{"compound": "orthorhombic Ru4La2Si3GeN2", "space_group": "Amm2", "method": "DFT (LDA)", "remark": "doubtful: it includes the strain energy of another functional's geometry", "energy relative to the composition-weighted average of LaRu2Si2N and LaRu2Ge2N in their I4/mmm forms [meV per atom]": 2.279}